DFT results

RuFeCoGa in P-42m, tetragonal | GGA-PBEsol | relative energy E_rel (reference: F-43m ordering): -8.016 meV/atom | Hill-averaged Poisson ratio: 0.311 | isotropic aggregate VP: 6.050 km s⁻¹ | transverse elastic wave velocity in the polycrystal: 3.170 km s⁻¹ | Debye temperature ΘD from the average sound velocity: 458.9 K